With DFT (PBE), we obtain for LuMnFe11 (Imm2, #44) a calculated k-mesh bandgap (can be wider than the actual bandgap, values under 0.1 eV given as 0) of 0.00 eV.